Formula	System	Functional	Remark	Result
freestanding ZrO<sub>2</sub> membrane with (101) faces and 5 cation layers, derived from the tetragonal P42/nmc polymorph	Miller indices referred to a 3.6 × 3.6 × 5.2 Å cell, clean surface	LDA on r²SCAN+rVV10 geometries	not checked against measurements	specific surface energy (mean of both faces) 1.4 J m⁻²; total energy relative to the bulk m-phase (P21/c) 455.2 meV per cation; bulk energy of the parent phase with respect to monoclinic P21/c bulk 54.7 meV per cation; abs(E<sub>vac</sub>(top face) − E<sub>vac</sub>(bottom face)) 0.00 eV
free-standing (100) slab of monoclinic (P21/c) Hf<sub>0.5</sub>Zr<sub>0.5</sub>O<sub>2</sub> with 6 cation layers	cations ordered in alternating Hf and Zr planes, 2 HCl per surface, in-plane cell area 27 Å²	r²SCAN+rVV10	not checked against measurements	specific surface energy (mean of both faces, relative to the crystal and free HCl at 0 K) -0.2 J m⁻²; total energy referenced to the bulk monoclinic (P21/c) crystal and isolated HCl molecules at T = 0 K -57.4 meV per cation; E<sub>ads</sub> per HCl on the clean slab (negative if exothermic) -1.940 eV
a free-standing (100) film of 8 cation layers cut from tetragonal (P42/nmc) HfO2	indexed on a 3.6 × 3.6 × 5.2 Å cell, with 5 H2O taken up on each face per 37 Å² cell	LDA on r²SCAN+rVV10 geometries	the same calculation in r2SCAN+rVV10 missed its lab check; it may have no barrier to the lower form; only metastable	specific surface energy (mean of both faces, relative to the crystal and free H2O at 0 K) -1.4 J m⁻²